Relaxed structures from a DFT study of the aqueous oxidation of the Ge-Ge bond of Ge(OH)2F-GeH3 (a cluster model of germanium) by HO2⁻; 3 further explicit waters, multistep oxidation

They can include metastable forms and fragments. Learned potentials proposed many of the starting structures.

The reactants' complex (1 F, 2 Ge, 12 H and 7 O atoms, charge -1, singlet), relaxed in B3LYP-D4 in a continuum of water:
22
pbc="F F F"
O 0.055 0.521 1.27
Ge 0.877 1.282 -0.049
O 2.259 0.248 -0.585
F -0.243 1.122 -1.506
Ge 1.493 3.638 -0.013
O 0.851 -1.888 1.732
O 1.552 -2.234 0.516
O -2.462 -0.204 1.207
O -0.411 -3.131 -1.053
O -2.041 -0.988 -1.388
H 0.542 -0.924 1.553
H 2.107 -0.671 -0.26
H 2.433 3.877 1.178
H 0.207 4.465 0.142
H 2.198 3.98 -1.335
H 0.822 -2.596 -0.067
H -3.019 0.585 1.285
H -1.511 0.137 1.241
H -0.934 -3.822 -0.618
H -1.041 -2.37 -1.18
H -2.324 -0.756 -0.468
H -1.41 -0.271 -1.601

The products' complex (1 F, 2 Ge, 12 H and 7 O atoms, charge -1, singlet), relaxed in B3LYP-D4 in a continuum of water:
22
pbc="F F F"
O -1.828 2.282 -0.224
Ge -1.14 0.683 0.273
O -0.386 0.458 1.911
F -2.786 0.272 1.1
Ge 0.756 1.926 -2.071
O 0.502 1.061 -0.504
O 0.585 -2.666 -0.246
O 2.49 -0.645 0.074
O -1.387 -0.768 -0.8
O -0.265 -2.316 2.443
H -2.755 2.335 0.056
H 1.774 0.024 -0.11
H -0.347 1.507 -3.06
H 2.146 1.475 -2.551
H 0.723 3.442 -1.807
H 1.353 -2.06 -0.141
H 0.04 -2.58 1.547
H 2.695 -0.54 1.015
H -2.244 -1.174 -0.593
H -0.136 -2.056 -0.528
H -0.348 -1.341 2.361
H 0.557 0.681 1.855

An intermediate (1 F, 2 Ge, 12 H and 7 O atoms, charge -1, singlet), relaxed in B3LYP-D4 in a continuum of water:
22
pbc="F F F"
O -0.487 -1.54 -0.017
Ge -1.413 0.028 -0.323
O -2.038 0.111 -2.026
F -3.029 -0.865 0.156
Ge -1.686 1.632 1.495
O 0.712 0.633 -2.221
O 0.264 0.933 -0.87
O 1.291 -1.08 2.131
O 2.385 1.119 0.76
O 1.716 -1.81 -1.558
H -1.113 -2.255 0.184
H -1.288 0.374 -2.589
H -0.444 2.523 1.661
H -2.912 2.513 1.192
H -1.937 0.849 2.797
H 2.301 1.964 1.227
H 0.646 -1.313 1.43
H 1.604 -2.491 -2.237
H 1.605 1.092 0.14
H 1.747 -0.294 1.757
H 1.162 -0.246 -2.107
H 0.913 -1.877 -0.982

An intermediate (1 F, 2 Ge, 12 H and 7 O atoms, charge -1, singlet), relaxed in B3LYP-D4 in a continuum of water:
22
pbc="F F F"
O -1.621 2.381 -0.692
Ge -0.61 0.975 -0.127
O 0.853 1.502 -1.201
F -2.278 0.469 0.967
Ge 0.557 0.883 2.004
O 1.784 -2.123 -0.228
O 1.087 -2.227 -1.489
O 3.108 0.144 -0.78
O -0.917 -0.519 -1.141
O -3.243 -1.765 0.035
H -2.489 2.315 -0.262
H 2.288 0.691 -0.951
H 0.446 -0.546 2.564
H -0.123 1.86 2.98
H 2.042 1.264 1.857
H 2.349 -1.311 -0.368
H -2.989 -2.505 0.607
H 3.503 0.533 0.015
H -1.689 -1.034 -0.825
H 0.321 -1.591 -1.367
H -3.004 -0.95 0.544
H 0.623 1.553 -2.142
